First-principles data

r²SCAN+rVV10 run on Mo (110), bare, reaction MoO2Cl2 → MoO2Cl* + Cl* at a full inhibitor layer of methanesulfonic acid (bound by MeSO3H → CH3SO3* + ½ H2; 5.9 per nm²), 1.54 nm² cell (remark: not checked against measurements; the inhibitors move aside, over an unknown barrier; the top may be a constrained point on the way into the layer) finished: energy of the transition state with respect to the separated reactants = 0.22 eV